At the HSE06 level, the Cu_Zn-Li_Zn associate in wurtzite zinc(II) oxide (charge 0, spin 1, about Cs symmetry, nucleus: Zn with 4 O at 1.96 to 1.97 Å, 3.21 Å from the atom with the most spin, mean of 2 alike) (remark: the isotropic part lacks core polarization) shows a ⁶⁷Zn A-tensor principal value closest to zero of -3.65 MHz, an intermediate-magnitude principal value of the ⁶⁷Zn hyperfine tensor of -4.44 MHz and a ⁶⁷Zn principal hyperfine coupling constant (largest in magnitude) of -5.35 MHz.